{"formula": "SrLaGa", "sg": "Pnma", "xc": "DFT (r2SCAN)", "5d-projected electron count per La site in the occupied bands": 2.4, "lanthanum 5d band centre (filled states only, Fermi level at zero) [eV]": -1.51, "4f-projected electron count per La site in the occupied bands": 0.1, "lanthanum 4f band centre (filled states only, Fermi level at zero) [eV]": -0.86, "4s-projected electron count per Ga site in the occupied bands": 1.3, "gallium 4s band centre (filled states only, Fermi level at zero) [eV]": -5.74}
{"formula": "hexagonal Al₃Ga₂NiY₃", "sg": "P-62m, No. 189", "xc": "DFT (r2SCAN)", "4p-projected electron count per Ga site in the occupied bands": 2.4, "gallium 4p band centre (filled states only, Fermi level at zero) [eV]": -2.26, "3p-projected electron count per Al site in the occupied bands": 2.3, "aluminum 3p band centre (filled states only, Fermi level at zero) [eV]": -3.06}
{"formula": "tetragonal InZn₄Sr₂Si₃", "sg": "P-4m2, No. 115", "xc": "DFT (r2SCAN)", "3d-projected electron count per Zn site in the occupied bands": 10, "zinc 3d band centre (filled states only, Fermi level at zero) [eV]": -7.77, "5s-projected electron count per In site in the occupied bands": 1.4, "indium 5s band centre (filled states only, Fermi level at zero) [eV]": -5.76, "5p-projected electron count per In site in the occupied bands": 2.8, "indium 5p band centre (filled states only, Fermi level at zero) [eV]": -3.27}
{"formula": "tetragonal BiPd₁₄Mg", "sg": "P4/mmm, No. 123", "xc": "DFT (r2SCAN)", "4d-projected electron count per Pd site in the occupied bands": 9.3, "palladium 4d band centre (filled states only, Fermi level at zero) [eV]": -2.47, "6s-projected electron count per Bi site in the occupied bands": 1.6, "bismuth 6s band centre (filled states only, Fermi level at zero) [eV]": -11.69, "6p-projected electron count per Bi site in the occupied bands": 2.9, "bismuth 6p band centre (filled states only, Fermi level at zero) [eV]": -4.73}
{"formula": "PbTi2O5", "sg": "Pmmn", "xc": "DFT (r2SCAN)", "2p-projected electron count per O site in the occupied bands": 4.9, "occupied O 2p band center relative to the valence band maximum [eV]": -2.62}
{"formula": "triclinic Be₂HgRb₂Br₆", "sg": "P-1, No. 2", "xc": "r2SCAN+rVV10", "4p-projected electron count per Rb site in the occupied bands": 6.0, "occupied Rb 4p band center relative to the valence band maximum [eV]": -9.82, "5d-projected electron count per Hg site in the occupied bands": 10, "occupied Hg 5d band center relative to the valence band maximum [eV]": -4.20, "4p-projected electron count per Br site in the occupied bands": 5.4, "occupied Br 4p band center relative to the valence band maximum [eV]": -1.97}
{"formula": "tetragonal Cu₂Pd₄Ca", "sg": "I4/mmm, No. 139", "xc": "DFT (r2SCAN)", "4d-projected electron count per Pd site in the occupied bands": 9.5, "palladium 4d band centre (filled states only, Fermi level at zero) [eV]": -2.50, "3d-projected electron count per Cu site in the occupied bands": 9.8, "copper 3d band centre (filled states only, Fermi level at zero) [eV]": -2.28}
{"formula": "orthorhombic In₂ZnPt₃Zr₃", "sg": "Amm2, No. 38", "xc": "DFT (r2SCAN)", "4d-projected electron count per Zr site in the occupied bands": 3.0, "zirconium 4d band centre (filled states only, Fermi level at zero) [eV]": -2.54, "5d-projected electron count per Pt site in the occupied bands": 8.9, "platinum 5d band centre (filled states only, Fermi level at zero) [eV]": -3.88, "3d-projected electron count per Zn site in the occupied bands": 9.9, "zinc 3d band centre (filled states only, Fermi level at zero) [eV]": -7.26}
{"formula": "triclinic C₁₂H₂₂CdN₄O₁₄", "sg": "P-1, No. 2", "xc": "r2SCAN+rVV10", "2p-projected electron count per C site in the occupied bands": 2.4, "occupied C 2p band center relative to the valence band maximum [eV]": -5.24, "2p-projected electron count per O site in the occupied bands": 4.8, "occupied O 2p band center relative to the valence band maximum [eV]": -3.43}
{"formula": "rhombohedral Pt₄PdTe₈", "sg": "R-3m, No. 166", "xc": "r2SCAN+rVV10", "4d-projected electron count per Pd site in the occupied bands": 9.3, "palladium 4d band centre (filled states only, Fermi level at zero) [eV]": -2.78, "5d-projected electron count per Pt site in the occupied bands": 8.8, "platinum 5d band centre (filled states only, Fermi level at zero) [eV]": -4.16, "5s-projected electron count per Te site in the occupied bands": 1.9, "tellurium 5s band centre (filled states only, Fermi level at zero) [eV]": -11.87}
{"formula": "triclinic sodium lanthanum double sulfate", "sg": "P-1, No. 2", "xc": "DFT (r2SCAN)", "2p-projected electron count per O site in the occupied bands": 4.8, "occupied O 2p band center relative to the valence band maximum [eV]": -2.77}
{"formula": "WMnPd6", "sg": "P4/mmm", "xc": "DFT (r2SCAN)", "5d-projected electron count per W site in the occupied bands": 4.7, "tungsten 5d band centre (filled states only, Fermi level at zero) [eV]": -3.66, "3d-projected electron count per Mn site in the occupied bands": 5.4, "manganese 3d band centre (filled states only, Fermi level at zero) [eV]": -3.31, "4d-projected electron count per Pd site in the occupied bands": 9.3, "palladium 4d band centre (filled states only, Fermi level at zero) [eV]": -3.45}
{"formula": "orthorhombic Sb₄Se₃S₃", "sg": "Pmc2₁, No. 26", "xc": "r2SCAN+rVV10", "5s-projected electron count per Sb site in the occupied bands": 1.9, "occupied Sb 5s band center relative to the valence band maximum [eV]": -8.21, "5p-projected electron count per Sb site in the occupied bands": 2.4, "4p-projected electron count per Se site in the occupied bands": 4.5, "occupied Se 4p band center relative to the valence band maximum [eV]": -2.46, "3p-projected electron count per S site in the occupied bands": 4.6}
{"formula": "monoclinic As₂P", "sg": "Cm, No. 8", "xc": "r2SCAN+rVV10", "4s-projected electron count per As site in the occupied bands": 1.8, "occupied As 4s band center relative to the valence band maximum [eV]": -11.04, "4p-projected electron count per As site in the occupied bands": 3.2, "occupied As 4p band center relative to the valence band maximum [eV]": -4.16, "3p-projected electron count per P site in the occupied bands": 3.3, "occupied P 3p band center relative to the valence band maximum [eV]": -4.06}
{"formula": "trigonal SnYCsBr₆", "sg": "P312, No. 149", "xc": "r2SCAN+rVV10", "5p-projected electron count per Cs site in the occupied bands": 6.0, "occupied Cs 5p band center relative to the valence band maximum [eV]": -7.33, "4d-projected electron count per Y site in the occupied bands": 1.7, "5s-projected electron count per Sn site in the occupied bands": 2.0, "occupied Sn 5s band center relative to the valence band maximum [eV]": -4.65, "5p-projected electron count per Sn site in the occupied bands": 1.4}
{"formula": "monoclinic NbCo₂Te₃", "sg": "P2₁/m, No. 11", "xc": "r2SCAN+rVV10", "3d-projected electron count per Co site in the occupied bands": 7.9, "cobalt 3d band centre (filled states only, Fermi level at zero) [eV]": -2.24, "4d-projected electron count per Nb site in the occupied bands": 4.4, "niobium 4d band centre (filled states only, Fermi level at zero) [eV]": -2.81, "5s-projected electron count per Te site in the occupied bands": 1.8, "tellurium 5s band centre (filled states only, Fermi level at zero) [eV]": -11.77}